Simulation summary

[r²SCAN] Sc5SeS5 [C2/m]: density = 3.57 g/cm³, energy above competing phases = 42 meV/atom, cohesive energy = 5.53 eV/atom, states at Fermi level = 0.37 per eV per atom
[r²SCAN] Ca7AlMo8O32 [P1]: density = 4.32 g/cm³, energy above competing phases = 63 meV/atom, cohesive energy = 5.88 eV/atom
[r²SCAN] InF3 [C2/m]: density = 4.64 g/cm³, energy above competing phases = 96 meV/atom, cohesive energy = 3.97 eV/atom; vs experimental value: InF3 (R-3c): cohesive energy = 4.31 eV per atom (heats of formation); InF3 (hexagonal, R-3c): density = 4.39 g/cm³ (298 K)
[r²SCAN] Ni2Si [Pnma], treated as non-magnetic: density = 7.56 g/cm³, cohesive energy = 5.19 eV/atom, states at Fermi level = 0.471 per eV per atom; vs experimental value: Ni2Si (Pnma): density = 7.21 g/cm³ (290 K)
[r2SCAN+rVV10] FeSn15Te16 [Fmm2]: density = 6.46 g/cm³, energy above competing phases = 29 meV/atom, cohesive energy = 3.27 eV/atom, states at Fermi level = 0.00 per eV per atom
[r²SCAN] orthorhombic SiS2 [Ibam]: density = 1.92 g/cm³, cohesive energy = 4.28 eV/atom; vs experimental value: density = 2020 kg/m³ (298 K), cohesive energy = 4.21 eV per atom (heats of formation)
[r²SCAN] U3Ni3Bi4 [I-43d]: density = 12.76 g/cm³, energy above competing phases = -36 meV/atom, cohesive energy = 4.30 eV/atom
[r²SCAN] Cu2S [P43212]: density = 6.07 g/cm³, energy above competing phases = 24 meV/atom, cohesive energy = 3.77 eV/atom; vs experimental value: density = 5.93 g/cm³ (tetragonal, quenched high-pressure form, specific gravity); Cu2S (phase not stated): cohesive energy = 3.55 eV per atom (heats of formation)